At the PET-OMat-S (machine-learned potential) level, tetragonal Ta2WCu in P4/mmm, no. 123 (remark: without LO-TO splitting) shows a highest phonon wavenumber at q = 0 (without LO–TO splitting) of 188 1/cm. According to vdW-DF-C09, BiAsSe3 in R3m (remark: without LO-TO splitting) has a highest phonon wavenumber at q = 0 (without LO–TO splitting) of 214 1/cm. According to PBEsol, hexagonal Ca3PdAl3Ge2 in P-62m, no. 189 (remark: without LO-TO splitting) has a highest phonon wavenumber at q = 0 (without LO–TO splitting) of 313 1/cm. At the PBEsol level, tetragonal TaAl6 in I4/mmm, no. 139 (remark: without LO-TO splitting) shows a highest phonon wavenumber at q = 0 (without LO–TO splitting) of 327 1/cm.